Calculated properties

When tetragonal Li$_2$ZnHfS$_4$ (space group #111) is calculated with PBEsol, the static dielectric constant is 8.0.